First-principles data

At the DD-r²SCAN level, the Ba-H pair (Ba_Hf–H_i) in monoclinic hafnium oxide (net spin 1 μB at charge -2 and 0 μB at charge -3) (remark: one charge is never the lowest (negative U); the host also self-traps holes; such values missed their lab check) shows a 0 K emission peak width (FWHM) for capture of a VBM hole by the -3 charge state of 0.50 eV.